## Bi₂Si₃O₉ (P6₃/m), Y on the Bi site (Y_Bi), 1/4 substitution
PBEsol results
substitution energy: -5.7 eV

## tetragonal AISe, Ta on the Ag site (Ta_Ag), 1/8 substitution
PBEsol results
remark: doubtful: it includes the strain energy of another functional's geometry
substitution energy: 2.1 eV